DFT results

DFT (r2SCAN) predicts that HfZrBe2B2 (Pmmm) has a net magnetization of 0.00 Bohr magnetons per atom.